With HSE06 hybrid DFT, we obtain for BiCdO₂Cl (P2₁/m) a net spin moment of 0.00 μ_B/atom. With HSE06 hybrid DFT, we obtain for monoclinic CuF₂ a calculated bandgap energy of 4.70 eV. Calculations on LiTiF₄ (I4₁md) with r2SCAN+rVV10 yield a calculated bandgap energy of 0.60 eV. With r2SCAN meta-GGA, we obtain for K₃Na₂Th₂F₁₃ (Amm2) an E_form of -3.73 eV per atom.